Computed values

| crystal | symmetry | case | functional | remark | work function [eV] | expt. |
|---|---|---|---|---|---|---|
| Pt1 Rb2 Te2(100) | Immm | 8.0 Å thick | DFT-HSE06 | - | 3.36 | - |
| U2 W1(100) | I4/mmm | 8.5 Å thick | DFT-r2SCAN | - | 3.22 | - |
| VB2 | - | (10-11) film, about 8 Å thick, with Hf for the outermost V | DFT-r2SCAN | - | 3.69 | - |
| Sn2 Ta1 Ti3(10-10) | P-3m1 | 16.1 Å thick | vdW-DF-C09 | - | 3.97 | - |
| ordered Zr0.25Ti0.75Te2 | - | neutral Ti-site vacancy (VTi) in a sheet, 36 atoms per supercell | r2SCAN+rVV10 | doubtful | 5.38 | - |
| Al2 Mo2 Ti1(100) | P4/mbm | 10.1 Å thick | DFT-HSE06 | - | 4.15 | - |
| Ga2 Ir2 Mg1 Sc1(11-20) | P-3m1 | 4.3 Å thick | optB88-vdW | - | 4.02 | - |
| Au1 Ca2 Ga1(110) | Fm-3m | 7.6 Å thick | DFT-PBEsol | - | 3.30 | - |
| vanadium (V) | Pm-3n | (001)-oriented surface, 8.9 Å thick | r2SCAN+D3(BJ)-ATM | - | 4.33 | V (Im-3m): work function = 4.3 eV (bulk) |
| Al3 Mn1 Ni2 | - | slab cut parallel to the (110) plane, thickness ≈ 8 Å, In substituted for the outermost Al | DFT-PBEsol | - | 4.26 | - |
| ordered W0.5Mo0.5Te2 | - | Nb on the W site (NbW) in a sheet, site fraction 1/6 | DFT-r2SCAN | - | 5.09 | - |
| TiPdSi | Pnma | (110) surface, 9.7 Å film | r2SCAN+D3(BJ) | - | 4.08 | - |
| Ni2 Pd1 Pt1 | - | slab cut parallel to the (11-20) plane, thickness ≈ 8 Å, Fe substituted for the outermost Pd | DFT-PBEsol | - | 4.69 | - |
| Hf2 Ta1 Te6 | C2/m | two-dimensional crystal, 1-layer-thick film | DFT (LDA) | - | 4.72 | - |
| Ag1 Pd2 Sc4(0001) | R-3m | 14.8 Å thick | MGGAC | - | 2.78 | - |
| Ir3 V2 Zn1(110) | P4/mmm | 7.9 Å thick | DFT-r2SCAN | - | 4.97 | - |
| Cr1 Mn1 Ru1 Sb1(110) | F-43m | 6.5 Å thick | DFT-HSE06 | - | 4.39 | - |
| YNiGe2 | Cmcm | (100) surface, 10.1 Å film | DFT-r2SCAN | - | 4.13 | - |
| Cu3 Sn1 | - | slab cut parallel to the (001) plane, thickness ≈ 10 Å, Al substituted for the outermost Sn | DFT-r2SCAN | - | 4.55 | - |
| Te2 Y1 | - | slab cut parallel to the (100) plane, ~11 Å thick | DFT-PBEsol | - | 5.15 | - |
| In3 Sc1 Ti3(0001) | P63/m | 11.7 Å thick | DFT-r2SCAN | - | 4.11 | - |
| MgZr2Sn | I4/mmm | (100) surface, 6.5 Å film | DFT-PBEsol | - | 3.82 | - |
| Co2Ni3Cu2 | I4mm | (100) surface, 3.7 Å film | DFT-r2SCAN | - | 4.23 | - |
| Cu3 Se2 Tl1 | - | slab cut parallel to the (100) plane, thickness ≈ 14 Å, Te substituted for the outermost Se | DFT-PBEsol | - | 3.86 | - |